Simulation summary

HfCoRhZn (F-43m) was studied in r2SCAN, where its mean Bader charge on hafnium atoms equals 1.61 e, its mean Bader charge on cobalt atoms equals -0.49 e, its mean Bader charge on rhodium atoms equals -1.24 e and its mean Bader charge on zinc atoms equals 0.12 e.

Within r²SCAN+rVV10, C₂₀H₂₆CuN₄O₈ (P-1) is found to have a mean Bader charge on nitrogen atoms of -1.02 e, a mean Bader charge on hydrogen atoms of 0.15 e, a mean Bader charge on copper atoms of 1.14 e, a mean Bader charge on carbon atoms of 0.39 e and a mean Bader charge on oxygen atoms of -1.12 e.

Within r2SCAN, ordered Zr₀.₅Ti₀.₅Fe₂ (F-43m) is found to have a mean Bader charge on zirconium atoms of 1.37 e, a mean Bader charge on titanium atoms of 1.21 e and a mean Bader charge on iron atoms of -0.65 e.

Within r2SCAN, SrPt₂In₂ (C2/m) is found to have a mean Bader charge on strontium atoms of 1.45 e, a mean Bader charge on platinum atoms of -1.13 e and a mean Bader charge on indium atoms of 0.40 e.